| compound | case | theory | remark | shortest interfacial Si–Mo bond, adsorbate Si to surface Mo [Å] | shortest interfacial H–Mo bond, adsorbate H to surface Mo [Å] | longest Si-H bond length in the adsorbate [Å] |
|---|---|---|---|---|---|---|
| SiH3 adsorbed on a (321) molybdenum surface already carrying 1.8 acetylacetonate groups per square nanometer | 1.67 nm² cell, acac: acetylacetonate | rev-vdW-DF2 | the layer has a lower arrangement that the search missed | 2.52 | 1.87 | 1.72 |